Calculated properties

* Cu1 Se6 Y3 [P1̄, triclinic]: r2SCAN meta-GGA theoretical density 5.278 g/cm^3, ⟨dNN⟩ 2.624 Å, a 4.279 Å, unit-cell edge length b 6.969 Å, c-axis length 8.762 Å, mean radius of the first coordination shell around the selenium site 2.723 Å
* Be4ZnTe5 [I-4m2]: r2SCAN meta-GGA theoretical density 5.153 g/cm^3, ⟨dNN⟩ 2.477 Å, a 4.063 Å, c-axis length 28.86 Å, mean bond length between the Zn site and its 4 nearest neighbours 2.607 Å
* Ag1 Hg1 Li1 S3 Sn1 Te1 [Cc, monoclinic]: r2SCAN meta-GGA theoretical density 5.274 g/cm^3, ⟨dNN⟩ 2.460 Å, a 12.05 Å, unit-cell edge length b 8.325 Å, c-axis length 8.257 Å, interaxial angle β in the conventional cell 90.30 °
* Al2 B2 Cr1 Nb3 [P3m1, trigonal]: DFT (PBEsol) theoretical density 5.976 g/cm^3, ⟨dNN⟩ 2.305 Å, a 3.109 Å, c-axis length 13.49 Å, mean bond length between the B site and its 6 nearest neighbours 2.171 Å
* Au2 Be1 F4 [I4̄2m, tetragonal]: r2SCAN meta-GGA theoretical density 7.890 g/cm^3, ⟨dNN⟩ 1.809 Å, a 6.060 Å, c-axis length 5.489 Å, mean bond length between the Au site and its 4 nearest neighbours 2.442 Å
* Ag1 Li1 S1 Se2 Si1 [P2₁, monoclinic]: HSE06 hybrid DFT theoretical density 4.075 g/cm^3, ⟨dNN⟩ 2.326 Å, a 7.024 Å, unit-cell edge length b 6.215 Å, c-axis length 7.127 Å, interaxial angle β in the conventional cell 119.3 °
* A15 trimolybdenum silicide, under biaxial strain of +3% in the (001) plane: r2SCAN meta-GGA theoretical density 8.596 g/cm^3, ⟨dNN⟩ 2.535 Å, shortest Si–neighbor distance in the first coordination shell 2.713 Å, maximum first-shell bond length around silicon 2.818 Å, strain component in the direction normal to (001) -1.612 %; vs lab value: unstrained Mo3Si (Pm-3n): density = 8.968 g/cm³ (X-ray)
* Cd1 Na2 S4 Si1 [I4̄2m, tetragonal]: DFT (PBEsol) theoretical density 2.729 g/cm^3, ⟨dNN⟩ 2.332 Å, a 5.469 Å, c-axis length 12.81 Å, mean bond length between the Na site and its 4 nearest neighbours 2.710 Å
* SiGe [P3m1]: HSE06 hybrid DFT theoretical density 3.924 g/cm^3, ⟨dNN⟩ 2.399 Å, a 3.916 Å, c-axis length 32.09 Å, mean bond length between the Ge site and its 4 nearest neighbours 2.401 Å
* Ce3 Te4 [I4̄3d, cubic]: DFT (PBEsol) theoretical density 7.553 g/cm^3, ⟨dNN⟩ 3.179 Å, a 9.354 Å, mean bond length between the Ce site and its 8 nearest neighbours 3.238 Å; vs lab value: a = 9.553 Å (Th3P4 type)
* Ag1 Sc1 Se4 Ti1 [Imma, orthorhombic]: r2SCAN meta-GGA theoretical density 5.142 g/cm^3, ⟨dNN⟩ 2.591 Å, a 7.640 Å, unit-cell edge length b 7.908 Å, c-axis length 11.04 Å, mean bond length between the Ti site and its 6 nearest neighbours 2.587 Å
* Al1 Fe6 Si1 [P6̄m2, hexagonal]: DFT (PBEsol) theoretical density 7.244 g/cm^3, ⟨dNN⟩ 2.466 Å, a 5.023 Å, c-axis length 4.093 Å, mean bond length between the Al site and its 12 nearest neighbours 2.523 Å
* Nb1 Te6 W2 [Cm, monoclinic]: r²SCAN+rVV10 theoretical density 8.706 g/cm^3, ⟨dNN⟩ 2.733 Å, a 13.98 Å, unit-cell edge length b 3.605 Å, c-axis length 10.85 Å, interaxial angle β in the conventional cell 121.2 °
* Hg3 Mg2 S1 Se1 Te3 [C222₁, orthorhombic]: r2SCAN meta-GGA theoretical density 6.014 g/cm^3, ⟨dNN⟩ 2.699 Å, a 6.367 Å, unit-cell edge length b 31.17 Å, c-axis length 6.368 Å, mean bond length between the Hg site and its 4 nearest neighbours 2.712 Å
* Ba2 Ca1 Ru1 S6 [I4/m, tetragonal]: r2SCAN meta-GGA theoretical density 4.208 g/cm^3, ⟨dNN⟩ 2.538 Å, a 6.400 Å, c-axis length 11.72 Å, mean radius of the first coordination shell around the sulfur site 2.336 Å
* Cu1 Mn1 Si4 Y2 [Amm2, orthorhombic]: DFT (PBEsol) theoretical density 5.134 g/cm^3, ⟨dNN⟩ 2.457 Å, a 3.882 Å, unit-cell edge length b 4.018 Å, c-axis length 16.95 Å, mean radius of the first coordination shell around the yttrium site 3.097 Å